- orthorhombic ordered LaZnGe₀.₅Sn₀.₅ in Amm2: HSE06 V/N 25 Å³/atom
- half-Heusler LiMgSb: PET-OMAD-S (machine-learned potential) V/N 24 Å³/atom
- tetragonal Ag₉Li in P4/mmm: HSE06 (remark: doubtful: it relaxed to a cell whose proportions differ from the given one's by over 8%) enthalpy of formation 0.0 eV/atom
- TaAuZn2 in Fm-3m: r2SCAN mass density 13.62 g/cm3, average nearest-neighbour interatomic distance 2.721 Å, lattice parameter a 6.283 Å, average distance from the Ta site to its 8 nearest neighbors 2.721 Å
- 1T-NbSe2 in P-3m1, at 8 GPa: MN12-SX N(E) within ~0.2 eV of EF 0.403 states/eV per atom, average vF 6.598 10⁵ m/s
- trigonal ordered AlP₀.₅As₀.₂₅Sb₀.₂₅ in P3m1: PBEsol (remark: without LO-TO splitting) highest optical phonon frequency at Γ 441 cm^-1
- hexagonal Ti₂RuNiAl₂ in P6̄m2: HSE03 N(E) within ~0.2 eV of EF 0.563 states/eV per atom
- monoclinic ordered Cs₀.₇₅Rb₀.₂₅PbBr₃ in Pm: r2SCAN average distance d_avg from Cs to the 9 nearest atoms 3.768 Å, average distance d_avg from Rb to the 9 nearest atoms 3.673 Å
- ScAs3Se6 in R3m: PET-OMat-S+D3(BJ) (machine-learned potential) (remark: without LO-TO splitting) highest optical phonon frequency at Γ 300 cm^-1
- kesterite-type Cu₂ZnGeTe₄, biaxial ε∥ = +1%, (110) plane: PET-OMat-S (machine-learned potential) (remark: without LO-TO splitting) highest optical phonon frequency at Γ 200 cm^-1
- orthorhombic ordered Mg₀.₄Zn₀.₆S₀.₈Se₀.₂ in Imm2: MS1 conduction-band effective mass 0.22 m_0
- YPt2Cu in I4/mmm: BEEF-vdW (remark: without LO-TO splitting) highest optical phonon frequency at Γ 189 cm^-1
- trigonal TlAlPAs in P3m1: PBEsol elastic stiffness coefficient c44 24.02 GPa, ν_VRH 0.296, polycrystalline longitudinal elastic wave velocity vl 4.254 km/s, aggregate shear-wave velocity VS 2.290 km/s, Debye characteristic temperature from elastic data 260.8 K
- Zr4NiSi in I422: vdW-DF3-opt2 calculated bandgap energy 0.0 eV
- trigonal ordered GaTe₀.₁₂₅Se₀.₈₇₅ in P3m1, uniaxial strain ε = +0.75% along [112̄0]: PET-MAD-S 1.6+D3(BJ) (machine-learned potential) minimum optical phonon frequency ω_min at the Γ point (imaginary modes negative) 12.27 cm^-1
- tetragonal EuLa₂Ga₃ in P4/mmm: HSE06 minimum optical phonon frequency ω_min at the Γ point (imaginary modes negative) 55.13 cm^-1